DFT results

Q: What does HSE06 give for a defect pair of an aluminum substitutional on titanium and an oxygen monovacancy in tetragonal SrTiO3 (I4/mcm) (charge +2, spin 1/2, on the O site with 4 Sr and 2 Ti at a mean 2.49 Å, about C1 symmetry, nucleus: Sr with 11 O at 2.64 to 2.80 Å, 2.67 Å from the atom with the most spin) (remark: some of the distortion may be the host's own)?
A: The quadrupole coupling eQVzz/h of ⁸⁷Sr is -23.7 MHz, the field-gradient asymmetry η is 0.50, the net spin on the atom (in its Voronoi cell) is -0.005 electrons, the net s spin on the atom (in its PAW sphere) is -0.004 electrons and the net d spin on the atom (in its PAW sphere) is -0.003 electrons.

Task: estimate the DD-PBE0 on HSE06 geometries result for a defect pair of a strontium substitutional on hafnium and a tantalum substitutional on hafnium in m-HfO2 (charge 0, spin 1/2, about C1 symmetry, nucleus: Sr with 7 O at 2.32 to 2.47 Å, part of the defect, 2.37 Å from the atom with the most spin) (remark: the sign means little, as η is near 1).
Answer: quadrupole coupling eQVzz/h of ⁸⁷Sr 70.0 MHz